Computed values

Al₄Ga₂P₃Sb₃ (space group Pm, #6) was studied in DFT-PBEsol, where its V/N equals 24.4 A^3/atom.
Neutral Nᵢ in D022 vanadium trialuminide (space group I4/mmm, #139) (36-atom host supercell) was studied in AM05, where its DOS within ~0.4 eV of EF equals 0.370 states/eV per atom.